Task: estimate the DFT-HSE06 result for a (100)-oriented Cs2VOF5 surface in I4mm, #107 (6.2 Å film).
Answer: EA 4.03 eV

Q: What does DFT-r2SCAN give for a (110)-oriented Ag2CuAl surface in P4mm, #99 (6.4 Å film)?
A: The electronic density of states near the Fermi level (within about 0.2 eV) is 0.362 states/eV per atom.